Simulation summary

hydroxylated rutile SnO2(110), with 4.7 terminal OH and 4.7 bridging OH per nm², after replacing 7.0 OH per nm² by F, reaction OH(surface) + HF(g) → F(surface) + H2O(g), surface unit cell of 1.29 nm² by rev-vdW-DF2//r2SCAN+rVV10 (remark: not checked against measurements; sensitive to the slab's thickness) -> mean reaction energy (from zero up to this coverage) -0.05 eV, mean reaction energy (from 4.7 per nm² up to this coverage) 0.24 eV
Co(0001) (clean surface), ordered monolayer of the thiol C8H18S (R-SH → RS* + ½ H2, R = octyl), 3.81 × 10¹⁴ molecules/cm², 1 per cell by r2SCAN+rVV10 on rev-vdW-DF2 geometries (remark: this kind of calculation missed its lab check; such changes were mostly too negative) -> change in work function on coating -2.02 eV
an isolated pair of neutral Ar and Ag atoms, lowest electronic state found, positive if the Ag end is positive by scalar-relativistic r2SCAN -> dipole moment (1.2 Å apart) -1.03 D, dipole moment (1.3 Å apart) -1.46 D, dipole moment (1.4 Å apart) -1.86 D, dipole moment (1.5 Å apart) -2.22 D, dipole moment (1.6 Å apart) -2.50 D, dipole moment (1.8 Å apart) -2.80 D
cubic molybdenum [Im-3m, no. 229], [1-11]-oriented step edge on the (110) face, unreconstructed, monatomic step, from vicinal (5 4 -1), terrace width 11.5 Å by GGA-PBEsol -> lowering of the step energy by relaxation (per period) 172 meV, number of missing neighbours per period (within 3.25 Å, beyond the terraces') 2, step period 2.71 Å, step height 2.21 Å
β-Si3N4 [P63/m], B on Si's site next to a vacancy of N, charge -1, spin 1/2, on the N site with 3 Si at a mean 1.73 Å, about Cs symmetry, nucleus: N with 3 Si at 1.73 to 1.74 Å, 4.3 Å from the atom with the most spin, mean of 2 alike by DD-PBE0 on HSE06 geometries (remark: this charge is never the stable one) -> isotropic ¹⁴N hyperfine coupling a 4.07 MHz, axial ¹⁴N hyperfine coupling b (A∥ = a + 2b) 0.18 MHz, quadrupole coupling eQVzz/h of ¹⁴N -2.35 MHz, net spin on the atom (in its Voronoi cell) 0.005 electrons
As on Ga's site near the interface of Al2O3 on As-terminated In0.5Ga0.5As(001), 8.3 Å into the In0.5Ga0.5As from interface 1, the upper As-terminated (001) face of In0.5Ga0.5As against Al2O3 by r²SCAN (remark: one site in one model; one charge is only metastable; the same calculation in HSE06 missed its lab check) -> transition level above valence band of In0.5Ga0.5As (+2/+1) -0.04 eV, transition level above valence band of In0.5Ga0.5As (+1/0) 0.21 eV
(10-14) surface of MgCl2, reaction Mg* + TMEDA(g) → Mg(TMEDA)* (TMEDA = tetramethylethylenediamine) at a top Mg atom (originally bonded to 5 Cl), surface unit cell of 1.56 nm² by HSE06-D3(BJ)//r2SCAN+rVV10 (remark: not checked against measurements) -> reaction energy of the ligand's uptake -1.62 eV
CH2COH* → CH2CO* + H* on Ir(111) by RPBE//rev-vdW-DF2 -> activation barrier from the adsorbed reactant 0.69 eV